Simulation summary

rhombohedral Zn3In2Se6 (No. 146), Hg at the In position (Hg_In) (site 2 of 2), substituted fraction x = 1/6 by DFT (LDA) (remark: doubtful: it includes the strain energy of another functional's geometry) → substitution energy 1.47 eV
cubic PtAg3 (No. 221), Zn at the Ag position (Zn_Ag), substituted fraction x = 1/24 by DFT (r2SCAN) → substitution energy -0.76 eV